Calculated properties

HSE06 run on 2H-aluminum nitride, Li–B complex (Li_{Al}–B_{Al}), charge -1, spin 1/2, about C1 symmetry, nucleus: Li with 3 N at 1.94 to 1.97 Å, part of the defect, 2.47 Å from the atom with the most spin finished: contact hyperfine coupling to the lithium-7 nucleus = -5.00 MHz, ⁷Li dipolar hyperfine coupling T (A∥ = a_iso + 2T) = 2.46 MHz, CQ(⁷Li) = -0.38 MHz, quadrupole asymmetry parameter = 0.17, atomic spin population (Voronoi partitioning) = 0.021 electrons, integrated p spin density inside the atomic PAW sphere = 0.001 electrons
HSE06 run on baddeleyite-type hafnia, Li–Ti complex (Li_{i}–Ti_{Hf}), charge -1, spin 1, about C1 symmetry, nucleus: Li with 5 O at 1.88 to 2.14 Å, 1 Ti at 2.31 Å and 1 Hf at 2.67 Å, part of the defect, 2.31 Å from the atom with the most spin finished: contact hyperfine coupling to the lithium-7 nucleus = 9.23 MHz, ⁷Li dipolar hyperfine coupling T (A∥ = a_iso + 2T) = 2.68 MHz, CQ(⁷Li) = -0.25 MHz, quadrupole asymmetry parameter = 0.35, atomic spin population (Voronoi partitioning) = 0.047 electrons, s-orbital spin population in the atom's PAW sphere = 0.002 electrons
DD-PBE0 on HSE06 geometries run on zincite (zinc(II) oxide), vacancy–Li complex (V_{Zn}–Li_{Zn}), charge -1, spin 1, about C1 symmetry, nucleus: Li with 4 O at 1.92 to 1.99 Å, part of the defect, 1.99 Å from the atom with the most spin finished: contact hyperfine coupling to the lithium-7 nucleus = -1.48 MHz, ⁷Li dipolar hyperfine coupling T (A∥ = a_iso + 2T) = 1.44 MHz, CQ(⁷Li) = -0.14 MHz, atomic spin population (Voronoi partitioning) = -0.002 electrons
r2SCAN on HSE06 geometries run on wurtzite gallium(III) nitride in P6_3mc, no. 186, Sn–Li complex (Sn_{Ga}–Li_{Ga}), charge 0, spin 1/2, about C1 symmetry, nucleus: Li with 4 N at 1.94 to 2.34 Å, part of the defect, 2.34 Å from the atom with the most spin finished: contact hyperfine coupling to the lithium-7 nucleus = -7.77 MHz, ⁷Li dipolar hyperfine coupling T (A∥ = a_iso + 2T) = 2.63 MHz, CQ(⁷Li) = -0.35 MHz, atomic spin population (Voronoi partitioning) = 0.021 electrons